Task: estimate the PBEsol on HSE06 geometries result for interstitial Cr in c-silicon (charge +1, spin 5/2, about Td symmetry, nucleus: Si with 4 Si at 2.33 to 2.35 Å, 4.8 Å from the atom with the most spin, mean of 4 alike) (remark: the isotropic part lacks core polarization).
Answer: isotropic ²⁹Si hyperfine coupling a -3.35 MHz and axial ²⁹Si hyperfine coupling b (A∥ = a + 2b) -0.48 MHz

Task: estimate the PBEsol on HSE06 geometries result for a Ni dopant on a Si site in 4H-silicon carbide (4H polytype, charge -2, spin 1, on the hexagonal site of Si, about C3v symmetry, nucleus: Si with 4 C at 1.83 to 1.91 Å, 3.06 Å from the atom with the most spin, mean of 6 alike) (remark: the isotropic part lacks core polarization).
Answer: isotropic ²⁹Si hyperfine coupling a -2.13 MHz and axial ²⁹Si hyperfine coupling b (A∥ = a + 2b) 0.41 MHz